Simulation summary

formula; symmetry; theory; remark; result
B in Al at 450 K; -; r²SCAN; -; "free energy of grain boundary segregation -0.783 eV; minimum segregation energy -1.06 eV; volume change per solute atom 10.8 Å^3"
Fd-3m YPt2(110) on F-43m ZnS(110); -; r2SCAN+rVV10; this method failed a lab check: work of separation; work of interfacial separation 1.52 J m-2
Cd3Te2S; Cc; r²SCAN; -; "density 5.47 g/cc; energy relative to competing phases 20 meV/atom; cohesive energy E_c 2.41 eV atom⁻¹"
molybdenum(110)/calcium titanate (001) (orthorhombic perovskite structure) stack; -; r2SCAN+rVV10; this method failed a lab check: a work of adhesion's change between two substrates; "work of separation (WoS) 1.96 J m-2; work of adhesion (capped at twice the metal surface energy) 1.96 J m-2; contact angle 115 degrees"
Fd-3m Bi2Ir2O7(100) on P4/nmm SnO(001); -; r2SCAN+rVV10 with HSE06 band edges; this method failed a lab check: a barrier's change between two metals on one substrate; "Schottky barrier height for electrons 0.118 eV; Schottky barrier height for holes 0.124 eV"
cubic sodium bromide (100) with a tetragonal strontium disulfide (112) overlayer; -; r2SCAN+rVV10 with HSE06 band edges; -; "valence band discontinuity ΔE_v (positive if higher in SrS2) 2.56 eV; conduction band discontinuity ΔE_c (positive if higher in SrS2) -0.398 eV"
Pm-3m BaZrO3(100) on P63mc CdS(10-10); -; r2SCAN+rVV10 with HSE06 band edges; -; "valence band discontinuity ΔE_v (positive if higher in BaZrO3) -0.919 eV; conduction band discontinuity ΔE_c (positive if higher in BaZrO3) 1.57 eV"
orthorhombic chrome carbide (001)/cubic cadmium sulfide (110); -; r2SCAN+rVV10 with HSE06 band edges; this method failed a lab check: a barrier's change between two metals on one substrate; "Schottky barrier height for electrons -0.0576 eV; Schottky barrier height for holes 2.17 eV"